Simulation summary

Task: estimate the DD-r2SCANH result for Sc2GaAlN4 (C2/m).
Answer: calculated VBM–CBM gap 2.35 eV

Q: What does PET-OMat-S (machine-learned potential) give for Cd3Sc3P3SeS2 (Cm)?
A: The compression modulus is 56 GPa.

Task: estimate the r2SCAN meta-GGA result for TaAgCu2 (I4/mmm) (on the lattice of TaRuCu2).
Answer: nearest-neighbor distance averaged over all atoms 2.571 angstrom and mean distance between the silver site and the 12 closest atoms 2.682 angstrom

Q: What does r2SCAN meta-GGA give for SrLi2SiTe4 (I-42m)?
A: The wavenumber of the lowest-lying optical phonon at the Brillouin zone centre (negative if imaginary) is 52.74 1/cm.